First-principles data

Task: estimate the LAK on r2SCAN geometries result for a Ga atom (bonded to 4 O; 3.40 Å from the defect) at an O vacancy holding one H (charge -1; as H on metal; the missing O was bonded to 1 In, 1 Ga and 1 Zn; nearest metals Ga at 1.7 Å, Zn at 1.9 Å, Zn at 2.9 Å, In at 3.2 Å and In at 3.6 Å) in underdense amorphous InGaZnO4 of density 5.24 g/cm³ (remark: such values missed their lab check; a learned potential made the glass; it may ionize in a larger cell; metals trap two of the electrons, and in HSE06 such forms are almost never as stable as charge +1).
Answer: ⁷¹Ga quadrupole coupling constant (C_Q) 12.2 MHz